According to LAK on r2SCAN geometries, a Zn atom (bonded to 4 O at 1.90 to 1.99 Å) in amorphous In-Ga-Zn-O (In:Ga:Zn = 1:1:4) (undefected host, quenched structure no. 6) (remark: such values missed their lab check; a learned potential made the glass; the sign means little, as η is near 1) has a quadrupole coupling C_Q of ⁶⁷Zn of -13.9 MHz. According to r2SCAN-D4//ωB97X-D3(BJ), an intermediate of the gas-phase ligand exchange Ir(acac)(CO)2 + TiCl4 → IrCl(CO)2 + Ti(acac)Cl3 (singlet, with both the old and the new bonds; acac: acetylacetonate) (remark: not checked against measurements) has an enthalpy at 298 K relative to the separated reactants of -42.1 kJ/mol.